Computed values

(100) monoclinic Ta₄W₃Mo₄ surface (C2/m), slab thickness = 14.3 Å by LDA -> work function φ 3.67 eV
cubic VRuCoGa (F4̄3m), molybdenum substitutional on vanadium, 1 out of 8 by PBEsol -> a 5.850 Å, doped-site bond distance d_avg, averaged over the 8 nearest neighbours 2.566 Å, relative change in volume per atom 0.950 %
orthorhombic Ni₄Cu₃Al₇ (Amm2), cadmium substitutional on copper (site 2 of 3), 8.33% Cd doping by PBEsol -> density of states within about 0.4 eV of the Fermi energy 0.282 states/eV per atom
TaSi (Pnma) by PET-OMAD-S (machine-learned potential) -> volume per atom 15.0 A^3/atom
monoclinic NbMoS₂Se₂ (C2/m), freestanding sheet, 1L by HSE06+D3(BJ) -> calculated bandgap energy 0.00 eV
rhombohedral Ti₃Ag₃S₈ (R3̄m) by LDA -> volume per atom 18.8 A^3/atom
rhombohedral nickel monotelluride (R3m), sulfur substitutional on tellurium, 1 out of 15 by HSE06 -> substitution energy 0.18 eV
rhombohedral Y₂NiZnO₆ (R3̄) by PBEsol -> G_VRH 49.96 GPa, VRH Young's modulus 135.8 GPa, second-order elastic constant C11 277.4 GPa, second-order elastic constant C12 150.7 GPa, second-order elastic constant C13 94.74 GPa
(0001) trigonal ScAl₂Si₂ surface (P3̄m1), slab thickness = 12.3 Å by LDA -> work function φ 4.36 eV
IrRh2Ni5 (I4/mmm) by r2SCAN -> density of states within about 0.4 eV of the Fermi energy 1.177 states/eV per atom, spin polarization near the Fermi level -43.37 %, maximum site-projected spin moment 0.993 μB
monoclinic In₃Ga₂P₄As (Cm) by HSE06 -> calculated largest Eg near the Fermi energy 1.435 eV, calculated energy of the lowest unoccupied state relative to the highest occupied state 1.435 eV
CsCl-type PdIn, tantalum substitutional on indium, 1 out of 16 by r2SCAN -> a 3.267 Å, doped-site bond distance d_avg, averaged over the 8 nearest neighbours 2.722 Å, relative change in volume per atom 0.082 %
tetragonal ZrOTe (P4/nmm), freestanding sheet, number of layers: 2 by HISS+SOC -> calculated direct band gap 1.614 eV, mh* (harmonic average over directions) 0.263 m_e
monoclinic Ge₂ZrF₈ (C2/m) by rVV10 -> volume per atom 15.6 A^3/atom
orthorhombic In₃Al₃As₄Sb₂ (C222) by PBEsol -> a 6.033 Å, lattice constant b 18.03 Å, lattice constant c 6.024 Å
MoRh2Co (I4/mmm) by LDA -> density of states within about 0.2 eV of the Fermi energy 1.057 states/eV per atom, avg. Fermi velocity vF 3.135 10⁵ m/s, spin polarization near the Fermi level -17.64 %, maximum site-projected spin moment 1.119 μB